Relaxed structures from a DFT study of Cl on C's site at the Si core of the basal 90° Shockley partial in SiC (P63mc)

They can include metastable forms and reference structures, such as a clean host or a free molecule. Learned potentials proposed many of the starting structures, and made any amorphous part.

The defect in the dipole's cell (C447ClSi448, charge +2, net moment 1 μB), relaxed in r2SCAN:
896
Lattice="19.5527 -20.1928 -1.5565 17.7566 20.1928 1.5522 0 0 12.3107" pbc="T T T"
Si 8.975 -2.387 -0.185
C 8.889 -5.505 -0.063
C 17.589 -17.958 -0.014
Si 19.384 -17.335 -0.009
C 19.46 -15.446 -0.011
Si 15.946 -14.787 -0.011
Si 21.25 -14.821 -0.012
C 15.972 -12.902 -0.011
C 21.286 -12.92 -0.013
Si 14.208 -12.268 -0.012
Si 19.514 -12.285 -0.012
Si 24.853 -12.315 -0.021
C 14.204 -10.399 -0.012
C 19.52 -10.395 -0.011
C 24.863 -10.401 -0.016
Si 12.428 -9.787 -0.014
Si 17.74 -9.763 -0.011
Si 23.078 -9.759 -0.012
Si 28.43 -9.781 -0.019
C 12.41 -7.916 -0.019
C 17.716 -7.872 -0.01
C 23.069 -7.848 -0.009
C 28.439 -7.842 -0.011
Si 8.883 -7.353 -0.035
Si 14.168 -7.281 -0.012
Si 30.243 -7.265 -0.032
Si 19.483 -7.241 -0.009
Si 24.843 -7.206 -0.012
C 14.126 -5.405 -0.008
C 19.428 -5.352 -0.007
C 24.817 -5.292 -0.002
C 30.266 -5.315 -0.032
Si 10.643 -4.887 -0.019
Si 5.414 -4.813 -0.021
Si 15.868 -4.748 -0.006
Si 21.187 -4.708 -0.008
Si 32.101 -4.707 -0.018
Si 26.593 -4.626 0.016
C 10.652 -3.056 -0.009
C 5.495 -2.927 -0.019
C 15.767 -2.857 0.002
C 21.069 -2.812 -0.011
C 32.205 -2.784 -0.036
C 26.487 -2.707 0.048
Si 13.983 -2.254 0.004
Si 3.799 -2.238 0.01
Si 19.249 -2.197 -0.004
Si 24.568 -2.116 -0.008
C 13.781 -0.366 0.028
C 19.046 -0.312 -0.001
C 36.022 -0.3 -0.007
C 4.06 -0.345 0.071
Si 5.939 0.243 0.123
Si 11.989 0.228 0.071
Si 27.195 0.588 0.335
Si 9.406 0.203 1.201
C 8.074 -3.029 1.363
Si 25.096 0.436 1.423
C 8.968 2.095 1.413
C 20.239 -17.977 1.533
C 22.124 -15.465 1.529
C 16.813 -15.426 1.527
Si 23.924 -14.852 1.522
Si 18.592 -14.802 1.527
C 13.327 -12.879 1.527
C 18.625 -12.909 1.527
C 23.955 -12.939 1.521
Si 16.859 -12.277 1.527
Si 22.179 -12.296 1.525
C 11.549 -10.409 1.526
C 16.859 -10.396 1.527
C 22.189 -10.395 1.527
C 27.537 -10.413 1.522
Si 9.772 -9.806 1.523
Si 15.083 -9.773 1.527
Si 20.405 -9.762 1.528
Si 25.752 -9.77 1.525
C 9.764 -7.943 1.511
C 15.06 -7.892 1.526
C 20.386 -7.863 1.53
C 25.746 -7.842 1.53
Si 11.528 -7.324 1.526
Si 16.819 -7.255 1.529
Si 22.157 -7.229 1.53
Si 27.522 -7.243 1.534
C 6.258 -5.457 1.515
C 11.507 -5.464 1.529
C 16.766 -5.371 1.532
C 22.107 -5.334 1.533
C 27.531 -5.288 1.546
Si 29.356 -5.002 1.531
Si 8.031 -4.878 1.457
Si 13.238 -4.786 1.53
Si 18.517 -4.726 1.533
Si 23.871 -4.679 1.535
C 2.896 -2.872 1.541
C 13.164 -2.896 1.542
C 18.402 -2.833 1.536
C 23.743 -2.785 1.539
Cl 29.456 -2.751 1.524
Si 6.377 -2.359 1.526
Si 11.394 -2.311 1.526
Si 16.6 -2.216 1.542
Si 21.906 -2.173 1.535
Si 33.153 -2.147 1.525
C 21.678 -0.292 1.534
C 33.371 -0.265 1.5
Si 19.879 0.33 1.542
Si 35.188 0.349 1.524
Si 29.936 0.389 1.524
C 19.719 2.221 1.544
Si 5.188 2.796 1.544
Si 10.753 2.754 1.515
Si 16.15 2.821 1.547
Si 21.461 2.867 1.542
Si 31.87 2.905 1.543
C 5.252 4.698 1.535
C 10.688 4.659 1.531
C 16.067 4.712 1.543
C 21.394 4.749 1.546
C 31.925 4.783 1.542
Si 7.059 5.304 1.508
Si 12.47 5.311 1.539
Si 17.837 5.354 1.543
Si 28.425 5.463 1.547
C 7.078 7.228 1.526
C 12.445 7.225 1.54
C 17.799 7.25 1.543
C 23.119 7.278 1.547
C 28.426 7.323 1.542
Si 10.656 7.843 1.537
Si 16.015 7.866 1.543
Si 21.342 7.885 1.545
Si 26.649 7.917 1.548
C 10.659 9.768 1.54
C 16.009 9.764 1.544
C 21.33 9.763 1.543
C 26.644 9.776 1.538
Si 14.234 10.395 1.543
Si 19.561 10.393 1.543
Si 24.867 10.382 1.54
C 24.866 12.249 1.535
C 14.254 12.309 1.546
C 19.574 12.285 1.544
Si 16.049 12.925 1.546
Si 21.352 12.897 1.542
C 16.101 14.824 1.549
C 21.393 14.779 1.543
Si 17.904 15.449 1.549
Si 16.28 18.001 1.55
Si 26.895 -1.695 1.602
C 11.154 -0.421 1.592
C 1.353 -0.315 1.55
C 16.385 -0.331 1.559
Si 3.163 0.304 1.567
Si 14.564 0.284 1.584
C 3.359 2.195 1.55
C 14.38 2.178 1.55
C 24.926 2.333 1.558
C 30.094 2.276 1.555
Si 26.657 2.992 1.602
C 26.665 4.843 1.573
Si 23.146 5.399 1.552
C 18.016 17.346 1.555
C 28.166 -0.231 1.721
C 6.748 -0.523 1.758
C 8.279 -0.527 2.471
Si 8.81 -2.359 2.906
Si 8.882 -7.34 3.045
C 8.878 -5.481 3.02
Si 10.617 -4.831 3.049
C 24.35 -0.237 3.037
C 30.852 -0.213 3.043
Si 7.945 2.717 2.971
C 7.956 4.641 3.026
C 17.585 -17.959 3.066
Si 19.38 -17.335 3.07
C 19.458 -15.445 3.067
Si 15.956 -14.773 3.067
Si 21.247 -14.82 3.066
C 15.979 -12.893 3.067
C 21.284 -12.919 3.065
Si 14.21 -12.271 3.068
Si 19.512 -12.285 3.066
Si 24.855 -12.317 3.059
C 14.206 -10.402 3.066
C 19.519 -10.395 3.067
C 24.864 -10.401 3.065
Si 12.431 -9.792 3.064
Si 17.739 -9.765 3.067
Si 23.079 -9.76 3.067
Si 28.43 -9.78 3.066
C 12.416 -7.926 3.059
C 17.715 -7.874 3.068
C 23.07 -7.847 3.069
C 28.439 -7.841 3.075
Si 14.17 -7.282 3.063
Si 30.243 -7.264 3.089
Si 19.481 -7.242 3.069
Si 24.844 -7.205 3.072
C 14.129 -5.406 3.065
C 19.426 -5.354 3.072
C 24.82 -5.292 3.07
C 30.268 -5.314 3.091
Si 5.414 -4.819 3.064
Si 15.868 -4.746 3.071
Si 21.185 -4.71 3.072
Si 32.107 -4.714 3.077
Si 26.593 -4.618 3.084
C 5.501 -2.941 3.072
C 10.575 -2.937 3.056
C 15.764 -2.853 3.079
C 21.062 -2.817 3.076
C 32.224 -2.804 3.091
C 26.477 -2.694 3.124
Si 3.794 -2.248 3.08
Si 13.974 -2.248 3.086
Si 19.245 -2.198 3.077
Si 24.582 -2.115 3.081
C 13.695 -0.366 3.141
C 3.978 -0.35 3.109
C 19.035 -0.315 3.076
C 36.012 -0.298 3.075
Si 5.772 0.24 3.146
Si 0.521 0.326 3.093
Si 17.237 0.312 3.087
Si 22.519 0.367 3.062
Si 32.608 0.396 3.06
C 6.072 2.131 3.067
C 11.661 2.12 3.086
C 17.066 2.205 3.083
C 22.346 2.249 3.084
C 32.724 2.27 3.078
C 27.533 2.39 3.148
Si 2.497 2.833 3.092
Si 13.452 2.78 3.09
Si 18.819 2.844 3.081
Si 24.071 2.914 3.097
Si 34.503 2.885 3.077
Si 29.281 3.011 3.09
C 13.377 4.68 3.081
C 18.739 4.73 3.082
C 24.033 4.789 3.098
C 29.305 4.854 3.079
Si 9.76 5.274 3.065
Si 15.157 5.332 3.083
Si 20.498 5.373 3.083
Si 25.78 5.445 3.106
Si 31.074 5.445 3.081
C 9.759 7.206 3.075
C 15.123 7.237 3.082
C 20.463 7.261 3.083
C 25.77 7.309 3.09
Si 7.978 7.853 3.069
Si 13.336 7.852 3.082
Si 18.684 7.876 3.082
Si 23.993 7.902 3.085
Si 29.31 7.923 3.081
C 13.335 9.763 3.082
C 18.673 9.764 3.082
C 23.984 9.768 3.08
Si 11.558 10.397 3.081
Si 16.903 10.395 3.082
Si 22.213 10.389 3.081
C 11.573 12.331 3.084
C 16.921 12.297 3.084
C 22.218 12.269 3.08
Si 13.375 12.94 3.083
Si 18.706 12.915 3.084
Si 23.992 12.867 3.073
C 18.758 14.807 3.086
C 13.416 14.857 3.084
Si 20.548 15.426 3.084
Si 15.239 15.468 3.086
C 15.339 17.37 3.087
Si 18.926 17.981 3.094
Si 11.818 0.219 3.188
Si 30.608 -1.991 3.363
Si 27.877 0.591 3.441
Si 8.342 0.212 4.293
C 8.06 -3.008 4.496
Si 29.964 0.582 4.494
C 8.798 2.081 4.503
C 20.239 -17.976 4.607
C 22.123 -15.463 4.603
C 16.809 -15.431 4.606
Si 18.59 -14.805 4.607
Si 23.923 -14.85 4.597
C 13.324 -12.885 4.606
C 18.624 -12.911 4.606
C 23.954 -12.938 4.598
Si 16.858 -12.276 4.607
Si 22.179 -12.295 4.603
C 11.549 -10.409 4.603
C 16.859 -10.396 4.607
C 22.189 -10.394 4.605
C 27.537 -10.413 4.601
Si 9.772 -9.807 4.598
Si 15.083 -9.771 4.605
Si 20.405 -9.761 4.606
Si 25.757 -9.759 4.604
C 9.764 -7.945 4.584
C 15.059 -7.89 4.604
C 20.387 -7.862 4.608
C 25.758 -7.828 4.608
Si 11.526 -7.321 4.589
Si 16.819 -7.255 4.607
Si 22.159 -7.226 4.609
Si 27.537 -7.186 4.615
C 6.259 -5.464 4.597
C 11.505 -5.458 4.582
C 16.765 -5.371 4.61
C 22.113 -5.33 4.611
C 27.532 -5.233 4.621
Si 8.023 -4.869 4.556
Si 13.244 -4.797 4.604
Si 18.516 -4.726 4.612
Si 23.88 -4.673 4.614
Si 29.334 -4.619 4.617
C 2.899 -2.866 4.62
C 13.178 -2.918 4.614
C 18.4 -2.834 4.616
C 23.758 -2.775 4.626
C 29.355 -2.629 4.609
Si 11.413 -2.364 4.626
Si 6.381 -2.3 4.608
Si 16.601 -2.216 4.619
Si 21.909 -2.172 4.616
Si 33.187 -2.165 4.639
C 1.368 -0.316 4.641
C 16.398 -0.331 4.626
C 21.669 -0.293 4.592
C 33.381 -0.276 4.611
Si 14.589 0.286 4.641
Si 19.872 0.329 4.609
Si 35.185 0.348 4.621
Si 25.092 0.396 4.607
C 3.374 2.189 4.634
C 14.395 2.18 4.624
C 19.714 2.221 4.619
C 24.958 2.285 4.637
C 30.147 2.411 4.624
Si 10.684 2.682 4.599
Si 5.209 2.782 4.628
Si 16.158 2.824 4.622
Si 21.455 2.868 4.62
Si 31.902 2.954 4.621
C 10.656 4.619 4.61
C 5.259 4.688 4.615
C 16.071 4.714 4.621
C 21.392 4.751 4.623
C 26.663 4.836 4.649
C 31.945 4.816 4.619
Si 7.066 5.29 4.588
Si 12.453 5.291 4.617
Si 17.839 5.355 4.621
Si 23.139 5.412 4.625
Si 28.425 5.454 4.63
C 7.081 7.22 4.605
C 12.437 7.214 4.618
C 17.8 7.251 4.621
C 23.116 7.286 4.623
C 28.427 7.317 4.622
Si 10.654 7.844 4.615
Si 16.016 7.866 4.62
Si 21.34 7.888 4.622
Si 26.65 7.916 4.625
C 10.659 9.768 4.619
C 16.009 9.765 4.621
C 21.328 9.765 4.62
C 26.643 9.774 4.615
Si 14.234 10.397 4.621
Si 19.56 10.394 4.621
Si 24.868 10.384 4.617
C 14.254 12.312 4.622
C 19.573 12.285 4.622
C 24.867 12.253 4.612
Si 16.049 12.926 4.622
Si 21.351 12.896 4.62
C 16.101 14.825 4.624
C 21.392 14.778 4.621
Si 17.904 15.45 4.626
C 18.014 17.349 4.631
Si 16.276 18.001 4.629
Si 27.334 -2.038 4.672
C 6.596 -0.403 4.687
Si 3.191 0.299 4.667
Si 26.664 2.982 4.676
C 11.023 -0.534 4.836
C 26.888 -0.217 4.786
C 9.482 -0.555 5.513
Si 8.975 -2.387 5.971
C 17.588 -17.961 6.141
Si 19.382 -17.337 6.146
C 19.46 -15.447 6.145
Si 15.944 -14.788 6.144
Si 21.249 -14.822 6.144
C 15.971 -12.902 6.144
C 21.285 -12.92 6.142
Si 14.207 -12.269 6.143
Si 19.514 -12.286 6.144
Si 24.853 -12.312 6.136
C 14.204 -10.399 6.143
C 19.519 -10.395 6.145
C 24.865 -10.397 6.141
Si 12.428 -9.787 6.141
Si 17.74 -9.763 6.145
Si 23.081 -9.757 6.144
Si 28.432 -9.768 6.14
C 12.409 -7.916 6.136
C 17.716 -7.873 6.146
C 23.073 -7.844 6.146
C 28.442 -7.83 6.145
Si 8.883 -7.353 6.12
Si 14.167 -7.281 6.143
Si 19.483 -7.241 6.147
Si 24.851 -7.2 6.149
Si 30.234 -7.216 6.142
C 8.889 -5.505 6.092
C 14.125 -5.405 6.147
C 19.427 -5.352 6.15
C 30.264 -5.288 6.132
Si 10.643 -4.887 6.136
Si 5.414 -4.813 6.134
Si 15.867 -4.748 6.15
Si 32.09 -4.693 6.146
C 10.652 -3.056 6.146
C 5.496 -2.927 6.136
C 32.176 -2.78 6.141
C 24.225 -0.26 6.112
C 30.65 -0.209 6.079
Si 22.474 0.353 6.134
Si 32.514 0.386 6.128
C 11.688 2.121 6.142
Si 7.956 2.721 6.09
C 7.96 4.645 6.126
Si 9.761 5.278 6.145
Si 7.978 7.855 6.147
C 24.825 -5.284 6.153
Si 21.187 -4.707 6.15
Si 26.607 -4.615 6.188
C 15.766 -2.857 6.157
C 21.063 -2.813 6.155
C 26.559 -2.678 6.246
Si 13.982 -2.254 6.159
Si 3.799 -2.238 6.165
Si 19.245 -2.197 6.156
Si 24.611 -2.111 6.173
Si 30.391 -2.099 6.162
C 13.78 -0.366 6.184
C 4.061 -0.346 6.226
C 19.042 -0.313 6.159
C 36.025 -0.301 6.151
Si 11.988 0.228 6.226
Si 0.516 0.327 6.168
Si 17.23 0.311 6.17
C 6.103 2.14 6.183
C 17.064 2.204 6.165
C 22.342 2.246 6.154
C 32.706 2.263 6.155
C 27.517 2.358 6.225
Si 2.495 2.836 6.167
Si 13.464 2.792 6.154
Si 18.82 2.841 6.161
Si 24.06 2.937 6.157
Si 34.493 2.877 6.158
Si 29.266 2.965 6.179
C 13.382 4.688 6.156
C 18.74 4.729 6.161
C 24.028 4.802 6.16
C 29.295 4.828 6.169
Si 15.16 5.336 6.157
Si 20.499 5.373 6.162
Si 25.78 5.447 6.18
Si 31.066 5.435 6.16
C 9.759 7.209 6.152
C 15.125 7.239 6.158
C 20.464 7.261 6.162
C 25.77 7.311 6.167
Si 13.337 7.852 6.156
Si 18.684 7.876 6.161
Si 23.993 7.903 6.162
Si 29.31 7.925 6.159
C 13.337 9.762 6.158
C 18.673 9.764 6.16
C 23.983 9.768 6.157
Si 11.56 10.396 6.163
Si 16.902 10.395 6.16
Si 22.212 10.389 6.159
C 11.581 12.322 6.171
C 16.921 12.297 6.161
C 22.218 12.268 6.158
Si 13.379 12.938 6.166
Si 18.706 12.916 6.161
Si 23.993 12.864 6.152
C 13.421 14.846 6.168
C 18.758 14.808 6.163
Si 20.548 15.429 6.163
Si 15.242 15.46 6.167
C 15.363 17.361 6.173
Si 18.928 17.982 6.174
Si 5.939 0.243 6.278
Si 27.162 0.548 6.524
Si 9.406 0.203 7.357
C 8.074 -3.029 7.518
Si 8.031 -4.878 7.612
Si 25.07 0.536 7.564
C 8.968 2.095 7.568
C 20.24 -17.978 7.687
C 22.124 -15.464 7.684
C 16.811 -15.428 7.681
Si 23.924 -14.851 7.677
Si 18.591 -14.803 7.682
C 13.327 -12.878 7.683
C 18.625 -12.91 7.682
C 23.955 -12.938 7.676
Si 16.858 -12.276 7.681
Si 22.179 -12.295 7.68
C 11.549 -10.408 7.682
C 16.859 -10.396 7.682
C 22.19 -10.394 7.682
C 27.539 -10.408 7.677
Si 9.772 -9.806 7.679
Si 15.083 -9.773 7.682
Si 20.406 -9.761 7.683
Si 25.758 -9.758 7.68
C 9.764 -7.943 7.666
C 15.06 -7.892 7.681
C 20.388 -7.862 7.685
C 25.761 -7.831 7.685
Si 11.527 -7.324 7.681
Si 16.819 -7.255 7.685
Si 22.16 -7.227 7.686
Si 27.543 -7.192 7.689
C 6.258 -5.457 7.671
C 11.507 -5.464 7.684
C 16.765 -5.372 7.688
C 22.112 -5.331 7.688
C 27.555 -5.264 7.7
Si 13.238 -4.786 7.685
Si 18.516 -4.726 7.689
Si 23.88 -4.676 7.691
Si 29.38 -4.664 7.686
C 2.899 -2.872 7.696
C 13.164 -2.896 7.697
C 18.397 -2.834 7.693
C 23.764 -2.782 7.696
C 29.45 -2.761 7.684
Si 6.377 -2.359 7.681
Si 11.394 -2.311 7.681
Si 16.597 -2.216 7.699
Si 21.917 -2.174 7.692
Si 33.144 -2.166 7.68
C 11.154 -0.421 7.748
C 1.355 -0.316 7.705
C 16.383 -0.331 7.716
C 21.684 -0.293 7.691
C 33.373 -0.276 7.654
Si 3.164 0.304 7.723
Si 14.564 0.284 7.74
Si 19.881 0.329 7.699
Si 35.181 0.345 7.678
Si 29.926 0.413 7.675
C 3.36 2.195 7.706
C 14.38 2.178 7.706
C 19.722 2.221 7.699
C 30.087 2.297 7.712
C 24.911 2.386 7.709
Si 5.189 2.796 7.699
Si 10.753 2.755 7.671
Si 16.15 2.821 7.702
Si 21.464 2.866 7.698
Si 31.865 2.906 7.698
C 5.252 4.698 7.691
C 10.689 4.659 7.686
C 16.067 4.712 7.699
C 21.395 4.749 7.702
C 31.924 4.785 7.697
C 26.665 4.85 7.728
Si 7.059 5.305 7.664
Si 12.47 5.312 7.695
Si 17.837 5.354 7.699
Si 23.144 5.404 7.708
Si 28.424 5.469 7.702
C 7.078 7.229 7.682
C 12.444 7.226 7.696
C 17.799 7.25 7.699
C 23.119 7.281 7.703
C 28.426 7.327 7.697
Si 10.655 7.846 7.694
Si 16.015 7.866 7.699
Si 21.342 7.886 7.7
Si 26.649 7.92 7.703
C 10.658 9.77 7.698
C 16.009 9.764 7.699
C 21.33 9.764 7.698
C 26.643 9.778 7.693
Si 14.234 10.396 7.699
Si 19.561 10.394 7.699
Si 24.867 10.383 7.695
C 24.866 12.249 7.69
C 14.255 12.307 7.702
C 19.574 12.286 7.699
Si 16.049 12.924 7.702
Si 21.351 12.897 7.697
C 16.102 14.822 7.704
C 21.393 14.779 7.698
Si 17.904 15.448 7.704
C 18.02 17.345 7.711
Si 16.284 17.998 7.712
Si 27.648 -2.083 7.761
Si 26.658 3 7.754
C 6.748 -0.523 7.913
C 28.16 -0.235 7.884
C 8.279 -0.527 8.627
Si 8.81 -2.358 9.061
Si 7.945 2.717 9.127
C 17.585 -17.959 9.219
Si 19.38 -17.335 9.223
C 19.458 -15.445 9.222
Si 15.956 -14.773 9.221
Si 21.247 -14.82 9.221
C 15.979 -12.893 9.222
C 21.284 -12.919 9.219
Si 14.21 -12.27 9.223
Si 19.513 -12.285 9.221
Si 24.855 -12.314 9.213
C 14.206 -10.402 9.222
C 19.519 -10.395 9.222
C 24.866 -10.399 9.218
Si 12.431 -9.792 9.22
Si 17.739 -9.765 9.222
Si 23.081 -9.758 9.221
Si 28.432 -9.768 9.218
C 12.416 -7.926 9.215
C 17.716 -7.874 9.223
C 23.074 -7.845 9.224
C 28.442 -7.831 9.228
Si 8.882 -7.34 9.201
Si 14.17 -7.282 9.219
Si 19.482 -7.242 9.224
Si 24.852 -7.202 9.223
Si 30.235 -7.217 9.225
C 8.878 -5.481 9.175
C 14.128 -5.406 9.22
C 19.426 -5.353 9.227
C 24.828 -5.288 9.225
C 30.267 -5.29 9.238
Si 5.414 -4.819 9.22
Si 10.617 -4.832 9.205
Si 15.867 -4.746 9.227
Si 21.186 -4.709 9.226
Si 32.097 -4.701 9.224
Si 26.611 -4.62 9.227
C 5.501 -2.941 9.228
C 10.574 -2.937 9.212
C 15.762 -2.853 9.235
C 21.061 -2.818 9.225
C 32.198 -2.799 9.227
C 26.57 -2.684 9.234
Si 3.795 -2.248 9.236
Si 13.973 -2.248 9.242
Si 19.245 -2.199 9.23
Si 24.659 -2.116 9.202
Si 30.433 -2.102 9.178
C 19.037 -0.315 9.231
C 36.015 -0.3 9.227
C 24.408 -0.237 9.162
C 30.83 -0.241 9.161
Si 0.521 0.326 9.247
Si 17.238 0.312 9.243
Si 22.542 0.362 9.209
Si 32.58 0.375 9.2
C 6.073 2.131 9.222
C 11.661 2.12 9.242
C 17.067 2.205 9.239
C 22.353 2.247 9.24
C 32.718 2.261 9.229
Si 2.497 2.833 9.247
Si 13.451 2.781 9.245
Si 18.821 2.844 9.236
Si 34.497 2.88 9.229
Si 29.276 3.017 9.242
C 7.956 4.641 9.181
C 13.377 4.681 9.236
C 18.74 4.73 9.237
C 29.302 4.86 9.236
Si 9.76 5.275 9.22
Si 15.157 5.333 9.238
Si 20.5 5.373 9.24
Si 31.073 5.447 9.236
C 9.758 7.207 9.23
C 15.123 7.238 9.237
C 20.464 7.261 9.239
C 25.77 7.313 9.245
Si 7.978 7.858 9.224
Si 13.335 7.855 9.237
Si 18.685 7.876 9.238
Si 23.993 7.903 9.242
Si 29.31 7.925 9.237
C 13.333 9.766 9.238
C 18.674 9.764 9.237
C 23.983 9.768 9.236
Si 11.556 10.41 9.236
Si 16.903 10.395 9.238
Si 22.212 10.389 9.237
C 11.571 12.342 9.239
C 16.922 12.296 9.239
C 22.218 12.269 9.235
Si 13.372 12.945 9.238
Si 18.707 12.915 9.239
Si 23.992 12.867 9.229
C 18.759 14.806 9.241
C 13.417 14.851 9.239
Si 20.548 15.426 9.239
Si 15.235 15.465 9.241
C 15.343 17.367 9.242
Si 18.929 17.981 9.249
C 13.694 -0.366 9.296
C 3.978 -0.35 9.265
Si 5.772 0.24 9.301
Si 11.818 0.219 9.343
C 27.528 2.384 9.299
Si 24.067 2.931 9.259
C 24.031 4.799 9.257
Si 25.78 5.451 9.261
Si 27.869 0.577 9.584
Si 8.342 0.212 10.448
Si 29.969 0.581 10.596
C 9.765 -7.946 10.739
Si 11.526 -7.321 10.745
C 11.505 -5.458 10.738
Si 8.023 -4.869 10.711
C 8.06 -3.008 10.651
C 23.772 -2.775 10.74
C 29.354 -2.634 10.746
Si 33.188 -2.164 10.73
C 21.684 -0.293 10.739
C 8.798 2.081 10.658
Si 7.066 5.291 10.743
C 20.238 -17.976 10.761
C 22.123 -15.463 10.758
C 16.811 -15.428 10.76
Si 18.592 -14.803 10.762
Si 23.923 -14.85 10.751
C 13.325 -12.885 10.762
C 18.625 -12.91 10.761
C 23.954 -12.938 10.751
Si 16.859 -12.276 10.762
Si 22.179 -12.295 10.757
C 11.55 -10.409 10.759
C 16.859 -10.396 10.762
C 22.189 -10.394 10.759
C 27.538 -10.413 10.753
Si 9.772 -9.807 10.754
Si 15.083 -9.771 10.76
Si 20.406 -9.761 10.761
Si 25.757 -9.76 10.757
C 15.059 -7.89 10.76
C 20.388 -7.861 10.762
C 25.759 -7.83 10.763
Si 16.819 -7.255 10.762
Si 22.16 -7.226 10.762
Si 27.538 -7.189 10.763
C 6.259 -5.464 10.752
C 16.765 -5.371 10.765
C 22.115 -5.329 10.765
C 27.534 -5.241 10.779
Si 13.244 -4.798 10.759
Si 18.516 -4.726 10.766
Si 23.884 -4.673 10.758
Si 29.335 -4.622 10.751
C 2.899 -2.866 10.776
C 13.178 -2.918 10.769
C 18.4 -2.834 10.769
Si 11.413 -2.364 10.782
Si 6.381 -2.3 10.764
Si 16.601 -2.217 10.773
Si 21.919 -2.173 10.754
Si 27.341 -2.046 10.83
C 6.596 -0.403 10.843
C 1.368 -0.316 10.795
C 16.398 -0.331 10.78
C 33.381 -0.275 10.755
Si 3.191 0.299 10.822
Si 14.59 0.286 10.796
Si 19.88 0.329 10.76
Si 35.185 0.348 10.767
Si 25.108 0.395 10.761
C 3.373 2.189 10.789
C 14.395 2.18 10.779
C 19.717 2.22 10.774
C 24.961 2.285 10.79
C 30.15 2.409 10.77
Si 10.684 2.682 10.754
Si 5.209 2.782 10.783
Si 16.158 2.824 10.777
Si 21.458 2.866 10.777
Si 26.665 2.988 10.823
Si 31.903 2.954 10.767
C 10.656 4.619 10.765
C 5.259 4.688 10.77
C 16.071 4.714 10.776
C 21.393 4.749 10.778
C 26.664 4.84 10.802
C 31.946 4.817 10.773
Si 12.453 5.292 10.772
Si 17.84 5.355 10.776
Si 23.141 5.411 10.787
Si 28.427 5.455 10.786
C 7.081 7.221 10.759
C 12.436 7.215 10.773
C 17.8 7.251 10.776
C 23.116 7.285 10.782
C 28.427 7.318 10.779
Si 10.653 7.846 10.769
Si 16.016 7.867 10.775
Si 21.34 7.888 10.778
Si 26.65 7.917 10.782
C 10.658 9.77 10.772
C 16.009 9.765 10.776
C 21.329 9.765 10.776
C 26.643 9.774 10.771
Si 14.235 10.398 10.775
Si 19.56 10.394 10.777
Si 24.868 10.384 10.773
C 14.255 12.31 10.776
C 19.573 12.285 10.777
C 24.867 12.253 10.767
Si 16.049 12.925 10.777
Si 21.351 12.896 10.775
C 16.101 14.823 10.779
C 21.392 14.777 10.777
Si 17.904 15.449 10.78
C 18.019 17.348 10.785
Si 16.281 17.999 10.778
C 26.899 -0.221 10.948
C 11.023 -0.534 10.992
C 9.482 -0.555 11.669
Si 30.577 -1.987 11.977
C 30.679 -0.178 12.208
Si 7.956 2.721 12.246
C 24.22 -0.266 12.252
Si 0.516 0.328 12.322
Si 17.232 0.311 12.322
Si 22.476 0.356 12.289
Si 32.545 0.408 12.271
C 6.103 2.14 12.339
C 11.688 2.121 12.297
C 17.064 2.204 12.319
C 22.343 2.246 12.312
C 32.713 2.273 12.306
Si 2.494 2.836 12.322
Si 13.464 2.792 12.309
Si 18.82 2.841 12.316
Si 24.07 2.915 12.323
Si 34.5 2.883 12.311
Si 29.279 2.964 12.327
C 7.96 4.645 12.28
C 13.382 4.688 12.311
C 18.739 4.729 12.316
C 24.032 4.788 12.32
C 29.301 4.827 12.325
Si 9.761 5.278 12.299
Si 15.16 5.336 12.312
Si 20.499 5.372 12.317
Si 25.78 5.443 12.337
Si 31.069 5.436 12.314
C 9.759 7.209 12.307
C 15.125 7.239 12.313
C 20.463 7.26 12.317
C 25.769 7.308 12.323
Si 7.978 7.855 12.3
Si 13.337 7.852 12.311
Si 18.684 7.876 12.316
Si 23.993 7.902 12.319
Si 29.311 7.925 12.315
C 13.337 9.762 12.312
C 18.673 9.764 12.315
C 23.984 9.768 12.313
Si 11.56 10.396 12.309
Si 16.902 10.395 12.315
Si 22.213 10.388 12.314
C 11.581 12.321 12.308
C 16.921 12.297 12.317
C 22.218 12.268 12.313
Si 13.379 12.938 12.315
Si 18.706 12.916 12.316
Si 23.993 12.864 12.308
C 13.421 14.846 12.319
C 18.758 14.808 12.319
Si 20.548 15.429 12.318
Si 15.242 15.461 12.318
C 15.363 17.361 12.318
Si 18.928 17.982 12.329
C 27.528 2.383 12.371
